Computed values

Within HISS, TiMoN [P4/nmm] is found to have a lowest zone-center optical phonon frequency (negative if imaginary) of 152.9 1/cm.

Within evGW@r2SCAN, SrZnSi2N4 [I-4] (using the CaZnSi2N4 cell parameters) is found to have a calculated E_gap of 4.06 eV.